DFT results

Within RPBE on rescaled r²SCAN geometries, decohesion at a (111) layer of platinum atoms substituting for rhodium in metallic rhodium (Fm-3m) (platinum sheet concentration 4.0/nm², equivalent to 1 in every 4 primitive planar cells, neutral supercell, split at an interlayer distance of 2.19 Å) (remark: the same calculation in r2SCAN missed its lab check; may be of another magnetic state) is found to have an E_seg per Pt atom (bulk → relaxed cleavage surface, negative values weaken cohesion) of -0.35 eV and a relaxed (W_sep − W_sep,pure)/W_sep,pure of -5.9 %.